{"formula": "TcNb", "sg": "No. 221", "case": "(111) face", "xc": "DFT (PBE)", "surface energy [J/m²]": 2.98}
{"formula": "F/Si3/H slab (ns = 6×10¹² cm⁻²)", "xc": "DFT (r2SCAN)", "Stark shift of the gap [meV]": 26, "gate voltage [V]": -0.468, "capacitance-equivalent thickness [nm]": 1.90}
{"formula": "SnS with 10% SnSe, doped with 10^17 cm⁻³ Li, grown at 400 °C with anion share 1", "xc": "Our DFT code (r2SCAN)", "remark": "an upper limit", "log10 of the compensating charge per cm³": 12}
{"formula": "Pt3ScGe", "sg": "No. 99", "case": "(001) face", "xc": "DFT (r2SCAN)", "adsorption energy of whole CH4 in r2SCAN [eV]": -0.11}
{"formula": "Pt3B12S8", "sg": "No. 166", "xc": "DFT (r2SCAN)", "net moment [μB per atom]": 0.00}
{"formula": "TaIn2CsO6", "sg": "No. 63", "xc": "a learned potential, which relaxed it where DFT didn't", "volume, as a learned potential alone relaxes it [Å³ per atom]": 18.77, "formation energy, as a learned potential alone relaxes it [eV per atom]": -2.248, "energy above rivals, as a learned potential alone relaxes it [meV per atom]": 145}
{"formula": "SrMg2H6", "sg": "P4/mmm", "xc": "DFT (r2SCAN)", "binding energy of a hydrogen-like acceptor [meV]": 165.01, "orbital radius of a hydrogen-like acceptor [Å]": 5.0, "static permittivity that screens a point charge": 8.8}
{"formula": "Si:Ga (N_Ga = 10^20.45 cm⁻³, T_growth = 1200 °C)", "xc": "Our DFT code (r2SCAN)", "log10 of the holes per cm³": 20.45, "acceptor level [eV]": 0.0398}
{"formula": "Ga17In19N36:Ca (thickness 250 nm, background doping 1e17 cm⁻³)", "xc": "VASP (HSE06 on PBE+U geometries)", "level above the valence edge [eV]": 0.5157, "log10 of the SRH lifetime [s]": -8.41, "open-circuit voltage [V]": 1.09}
{"formula": "NV⁻ in (+1.5, +1.5, +1.5)%-strained diamond", "xc": "r2SCAN energies of spin-polarised determinants", "zero-spin state above the triplet [eV]": 0.28}
{"formula": "Th3N2S2F2", "sg": "No. 107", "xc": "hybrid DFT (HSE06)", "calculated least direct gap [eV]": 1.05}
{"formula": "Ge:Ga (N_Ga = 10^20.35 cm⁻³, T_growth = 550 °C)", "xc": "HSE (25% exact exchange in Si, 33% in Ge) defect energies in mass action", "log10 of the holes per cm³": 20.35}